compound, space group, case, functional, result
CaO2Sn2Sr5, I4/mmm, -, vdW-DF2, E_f -1.68 eV/atom
O3S3V4, C2, -, r2SCAN, lowest ω_opt(Γ) (< 0 if imaginary) -110.7 1/cm
rhombohedral MoS2, -, -, DD-RSH-CAM, theoretical Eg 1.45 eV
B4Ba2CoIr2Rh, C222, -, r2SCAN, E_f -0.51 eV/atom
Al4CdP4Te, R3m, under uniaxial strain of +1% in the [11-20] direction, HSE06, theoretical Eg 0.83 eV
LiNbS3, R3c, -, r2SCAN, theoretical density 3.334 g/cm³; nearest-neighbor distance averaged over all atoms 2.349 Å; lattice parameter a 6.299 Å; cell length c 17.05 Å; average S-site bond length (4 nearest neighbors) 2.537 Å
SSe3Sn4, R-3m, under uniaxial strain of -3.6% in the [1-100] direction, r2SCAN, lowest ω_opt(Γ) (< 0 if imaginary) -62.92 1/cm
TiAgCu4, F-43m, -, HSE06, lowest ω_opt(Γ) (< 0 if imaginary) 83.44 1/cm